Within a mean-field microkinetic model on rev-vdW-DF2 (worse than guessing on published processes), three-step thermal ALD of iridium on the Ir(111) surface with an Ir(hfacac)(CO)₂–CH₃CH₂I–H₂ pulse sequence (doses: 10 Pa for 2 s then 100 Pa for 10 s then 100 Pa for 10 s, with 5 s purges, hfac: hexafluoroacetylacetonate) (remark: this model missed its lab check; the model has no sink for the precursor's carbon, so any that stays limits growth; by-products leave only because the model's crowding weakens their binding; self-limited growth, with solid C favoured) is found to have a net Ir growth per cycle (200 °C) of 0.94 atoms/nm², a net Ir growth per cycle (300 °C) of 1.9 atoms/nm² and a net Ir growth per cycle (400 °C) of 2.3 atoms/nm².